First-principles data

Crystal & Space group & Functional & Calculated lowest direct bandgap [eV] \\
\hline
Rb2ZnGaAs2Br & I-4m2 & HSE & 0.28 \\